First-principles data

InGaZnO4 (P2/m), gallium–oxygen defect pair (Ga_Zn–O_i), Ga and Zn ordered in rows, charge 0, spin 1/2, about C1 symmetry, nucleus: O with 2 Ga at 1.81 to 1.91 Å and 1 Zn at 2.13 Å, 2.09 Å from the atom with the most spin / DD-PBE0 on HSE06 geometries (remark: this charge is never the stable one) / ¹⁷O Fermi contact term -87.7 MHz / ¹⁷O anisotropic HFCC A_aniso (A∥ = A_iso + 2A_aniso) -64.7 MHz / CQ(¹⁷O) -4.93 MHz / local spin population from Voronoi analysis 0.388 electrons
monoclinic HfO2 (P21/c), Fe on Hf's site, charge 0, spin 2, about C1 symmetry, nucleus: O with 1 Fe at 1.82 Å and 2 Hf at 2.13 to 2.17 Å, 1.82 Å from the atom with the most spin / DD-PBE0 on HSE06 geometries (remark: the ground state is unsure) / ¹⁷O Fermi contact term -6.27 MHz / ¹⁷O anisotropic HFCC A_aniso (A∥ = A_iso + 2A_aniso) 4.20 MHz / CQ(¹⁷O) -5.98 MHz / local spin population from Voronoi analysis 0.064 electrons
alpha-Al2O3 (R-3c), hydrogen–hydrogen defect pair (H_i–H_i), charge -1, spin 1/2, about C1 symmetry, nucleus: O with 4 Al at 1.86 to 2.11 Å and 1 H at 2.02 Å, 2.02 Å from the atom with the most spin / HSE06 (remark: this charge is never the stable one) / ¹⁷O Fermi contact term -39.7 MHz / ¹⁷O anisotropic HFCC A_aniso (A∥ = A_iso + 2A_aniso) -10.8 MHz / CQ(¹⁷O) 2.03 MHz / EFG asymmetry (Vxx − Vyy)/Vzz 0.72 / local spin population from Voronoi analysis 0.059 electrons / atomic s spin population ρs (PAW sphere) 0.005 electrons
HfSiO4 (I4_1/amd), silicon vacancy defect (Vac_Si), charge -1, spin 1/2, about C1 symmetry, nucleus: O with 1 O at 1.31 Å, part of the defect and with the most spin / DD-PBE0 on HSE06 geometries / ¹⁷O Fermi contact term -62.1 MHz / ¹⁷O anisotropic HFCC A_aniso (A∥ = A_iso + 2A_aniso) -118 MHz / CQ(¹⁷O) 19.2 MHz / local spin population from Voronoi analysis 0.680 electrons
α-quartz SiO2 (P3221), B on Si's site next to C on O's site, charge -1, spin 1, about C1 symmetry, nucleus: O with 1 B at 1.47 Å and 1 Si at 1.58 Å, 2.48 Å from the atom with the most spin / PBEsol on HSE06 geometries / ¹⁷O Fermi contact term -13.0 MHz / ¹⁷O anisotropic HFCC A_aniso (A∥ = A_iso + 2A_aniso) -4.24 MHz / CQ(¹⁷O) -5.66 MHz / local spin population from Voronoi analysis 0.059 electrons
wurtzite ZnO (P63mc), Al on Zn's site next to a vacancy of Zn, charge 0, spin 1/2, about C1 symmetry, nucleus: O with 4 Zn at 1.97 to 1.99 Å, 3.0 Å from the atom with the most spin / HSE06 / ¹⁷O Fermi contact term -3.94 MHz / ¹⁷O anisotropic HFCC A_aniso (A∥ = A_iso + 2A_aniso) -5.39 MHz / CQ(¹⁷O) -0.47 MHz / EFG asymmetry (Vxx − Vyy)/Vzz 0.58 / local spin population from Voronoi analysis 0.029 electrons / atomic s spin population ρs (PAW sphere) 0.001 electrons
cubic diamond (C), oxygen–vacancy pair (O_C–Vac_C), charge -2, spin 1, about Cs symmetry, nucleus: O with 2 C at 1.40 Å, part of the defect, 2.39 Å from the atom with the most spin / PBEsol on HSE06 geometries / ¹⁷O Fermi contact term -10.6 MHz / ¹⁷O anisotropic HFCC A_aniso (A∥ = A_iso + 2A_aniso) -0.38 MHz / CQ(¹⁷O) -12.5 MHz / local spin population from Voronoi analysis 0.023 electrons
ordered Hf0.5Zr0.5O2 (Pc), interstitial nitrogen (N_i), polar orthorhombic phase, Hf and Zr in alternate (001) planes, charge +2, spin 1/2, about C1 symmetry, nucleus: O with 2 Zr at 2.06 to 2.18 Å and 1 Hf at 2.09 Å, 2.49 Å from the atom with the most spin / PBEsol on HSE06 geometries / ¹⁷O Fermi contact term -5.64 MHz / ¹⁷O anisotropic HFCC A_aniso (A∥ = A_iso + 2A_aniso) -4.03 MHz / CQ(¹⁷O) 1.62 MHz / local spin population from Voronoi analysis 0.024 electrons